[WO₂Cl₂(OH)₂]²⁻, H⁺/[WOCl₂(OH)₃]²⁻ couple in aqueous solution / PBE0-D3(BJ)/SMD//B3LYP-D4 with no outer waters (remark: the same calculation in ωB97M-V/SMD missed its lab check; the method's mean absolute error on like measurements is 0.38 V) / standard electrode potential vs SHE: -0.55 V
aqueous half-reaction [TeOF4(OH)]⁻ + 2 H⁺ + 2 e⁻ ⇌ [TeF4(OH)]⁻ + H2O / ωB97M-V/SMD//B3LYP-D4 with 12 explicit outer waters (remark: the method's mean absolute error on like measurements is 0.19 V) / standard electrode potential vs SHE: 1.26 V